Calculated properties

At the DFT-r2SCAN level, V_Mg^0 (site 3 of 3) in monoclinic Mg3CdZn4O8 [Pm, monoclinic] (32-atom cell) shows a total magnetic moment per cell of 2 Bohr magnetons and a maximum spin magnetic moment on a single atom of 0.372 Bohr magnetons. At the r²SCAN+rVV10 level, Ge_Al in rhombohedral AlGaMgO4 [R3m, rhombohedral] (1 in 4) (remark: doubtful: the moment doesn't fit the electron count, so bands are partly filled on this k-mesh) shows a total magnetic moment per cell of 0.875 Bohr magnetons and a maximum spin magnetic moment on a single atom of 0.270 Bohr magnetons. At the DFT-PBEsol level, Li_i^0 in ReO3-type aluminum fluoride (32-atom cell) (remark: doubtful) shows a total magnetic moment per cell of 0.398 Bohr magnetons and a maximum spin magnetic moment on a single atom of 0.008 Bohr magnetons. According to DFT-PBEsol, C_N in hexagonal H4NF [P63mc, hexagonal] (1 in 6) has a total magnetic moment per cell of 1 Bohr magnetons and a maximum spin magnetic moment on a single atom of 0.153 Bohr magnetons. According to DFT (LDA), V_Cd^0 (site 1 of 3) in trigonal Cd3Zn3S5Se [P3m1, trigonal] (36-atom cell) has a total magnetic moment per cell of 0.001 Bohr magnetons and a maximum spin magnetic moment on a single atom of 0.001 Bohr magnetons. At the DFT-PBE level, V_As^0 in GaAs (gallium arsenide) (32-atom cell) (remark: doubtful) shows a total magnetic moment per cell of 0.320 Bohr magnetons and a maximum spin magnetic moment on a single atom of 0.028 Bohr magnetons. At the DFT-HSE06 level, Br_S (site 1 of 3) in a sheet of Pt4SeS7 (1 in 21) (remark: doubtful) shows a total magnetic moment per cell of 1 Bohr magnetons. At the DFT-PBE level, a neutral Si vacancy (site 1 of 2) in SiO2 [P213] (24-atom cell) shows a total magnetic moment per cell of 4 Bohr magnetons and a maximum spin magnetic moment on a single atom of 0.711 Bohr magnetons. According to DFT-PBEsol, N substituting for O (site 1 of 6) in Mg3Al2O6 [R3m] (5.56% N) has a total magnetic moment per cell of 1 Bohr magnetons and a maximum spin magnetic moment on a single atom of 0.495 Bohr magnetons. According to SCAN, N_O (next to 1 Ge and 2 Hf) in orthorhombic HfGeO4 (hafnium germanate) [Cmmm, orthorhombic] (12.5% N) has a total magnetic moment per cell of 1 Bohr magnetons and a maximum spin magnetic moment on a single atom of 0.303 Bohr magnetons. According to rev-vdW-DF2, In_Sn in cotunnite-type stannous chloride (1 in 8) has a total magnetic moment per cell of 0.999 Bohr magnetons and a maximum spin magnetic moment on a single atom of 0.382 Bohr magnetons. According to DFT-PBEsol, P substituting for O in NiO [R-3m] (1 in 14) (remark: doubtful) has a total magnetic moment per cell of 0.004 Bohr magnetons and a maximum spin magnetic moment on a single atom of 1.249 Bohr magnetons. At the AM05 level, Pb_Sc (site 1 of 2) in rhombohedral Sc2GaAlO6 [R3, rhombohedral] (1 in 8) shows a total magnetic moment per cell of 0.999 Bohr magnetons and a maximum spin magnetic moment on a single atom of 0.245 Bohr magnetons. According to DFT (LDA), Sn_Sb in a sheet of MnBiSbTe4 (1 in 4) has a total magnetic moment per cell of 19 Bohr magnetons and a maximum spin magnetic moment on a single atom of 3.940 Bohr magnetons. According to DFT (LDA), Cu_Co (4-fold site) in cubic Co5O8 [F-43m, cubic] (1 in 10) has a total magnetic moment per cell of 7.236 Bohr magnetons and a maximum spin magnetic moment on a single atom of 2.474 Bohr magnetons. According to DFT-PBEsol, a neutral N interstitial in Ga5ScN6 [R3] (24-atom cell) has a total magnetic moment per cell of 1 Bohr magnetons and a maximum spin magnetic moment on a single atom of 0.271 Bohr magnetons. At the AM05 level, orthorhombic Y2Sc4In2CN7 [Fdd2, orthorhombic] (far pair) (remark: doubtful: the moment doesn't fit the electron count, so bands are partly filled on this k-mesh) shows a total magnetic moment per cell of 0.714 Bohr magnetons and a maximum spin magnetic moment on a single atom of 0.066 Bohr magnetons. At the DFT-PBEsol level, V_W^0 (site 2 of 4) in trigonal W4Se7Te [P3m1, trigonal] (36-atom cell) (remark: doubtful) shows a total magnetic moment per cell of 0.349 Bohr magnetons and a maximum spin magnetic moment on a single atom of 0.049 Bohr magnetons. At the DFT-PBE level, Bi substituting for Te in a sheet of Sb2Se2Te (1 in 7) (remark: doubtful) shows a total magnetic moment per cell of 0.479 Bohr magnetons and a maximum spin magnetic moment on a single atom of 0.050 Bohr magnetons. According to LAK, As substituting for O in Si2N2O [Cmc21] (1 in 6) has a total magnetic moment per cell of 1 Bohr magnetons and a maximum spin magnetic moment on a single atom of 0.393 Bohr magnetons. According to DFT-PBEsol, V_H^0 in cubic rubidium magnesium hydride (40-atom cell) has a total magnetic moment per cell of 0.999 Bohr magnetons and a maximum spin magnetic moment on a single atom of 0.034 Bohr magnetons. At the MS2 level, V_Al^0 (site 2 of 3) in triclinic GaAlAs2 [P1, triclinic] (24-atom cell) (remark: doubtful) shows a total magnetic moment per cell of 1.065 Bohr magnetons. According to rev-vdW-DF2, S_i^0 in trigonal WMoSTe3 [P3m1, trigonal] (24-atom cell) (remark: doubtful) has a total magnetic moment per cell of 0.097 Bohr magnetons. At the PBE+D3(BJ) level, V_Ni^0 in rhombohedral NiBrI [R3m, rhombohedral] (24-atom cell) (remark: doubtful: the moment doesn't fit the electron count, so bands are partly filled on this k-mesh) shows a total magnetic moment per cell of 3.338 Bohr magnetons and a maximum spin magnetic moment on a single atom of 1.223 Bohr magnetons.